Computed values

With r2SCAN meta-GGA, we obtain for the (102) surface of BaSr3Ga2Nb2O12 (P42/mcm) a surface formation energy of 1.3 J/m^2.
With r2SCAN meta-GGA, we obtain for a HfTi4N6(001) slab (Cmcm) a surface formation energy of 1.8 J/m^2.
Calculations on a Zr2Fe3Ni(010) slab (P1) with r2SCAN meta-GGA yield a surface formation energy of 2.3 J/m^2.
With r2SCAN meta-GGA, we obtain for a Ca3LaO4(100) slab (Pm-3m) a surface formation energy of 0.6 J/m^2.
With r2SCAN meta-GGA, we obtain for a Ni4TlPb4Bi8(100) slab (P21) (NSP calculation) a surface formation energy of 0.1 J/m^2.
Calculations on the (310) surface of HfSiO4 (I41/amd) with r2SCAN meta-GGA yield a surface formation energy of 1.4 J/m^2.
Calculations on a SrY4O6(130) slab (Cmcm) with r2SCAN meta-GGA yield a surface formation energy of 0.8 J/m^2.
Calculations on the (40-1) surface of monoclinic Gd2O3 (C2/m) with r2SCAN meta-GGA yield a surface formation energy of 1.1 J/m^2.
With r2SCAN meta-GGA, we obtain for a Bi12AuTa3O28(011) slab (P1) a surface formation energy of 0.5 J/m^2.
With r2SCAN meta-GGA, we obtain for a Pt7GaO15F(3-1-21) slab (R3) a surface formation energy of 1.6 J/m^2.
With r2SCAN+rVV10, we obtain for a NaTi3VO3(01-18) slab (R3m) a surface formation energy of 1.5 J/m^2.
Calculations on a TaMo5N9(113) slab (Cm) with r2SCAN meta-GGA yield a surface formation energy of 2.2 J/m^2.
Calculations on a Mn11Pt29(0001) slab (R-3m) with r2SCAN meta-GGA yield a surface formation energy of 1.1 J/m^2.
Calculations on a SrHf2(CN2)5(110) slab (Pmmm) with r2SCAN meta-GGA yield a surface formation energy of 0.3 J/m^2.
With r2SCAN meta-GGA, we obtain for the (0001) surface of Ti2Ta3Hg2C4 (P-3m1) a surface formation energy of 0.9 J/m^2.
With r2SCAN meta-GGA, we obtain for the (1-10) surface of Sr32Ge8N31H (P1) (remark: may be polar) a surface formation energy of 0.9 J/m^2.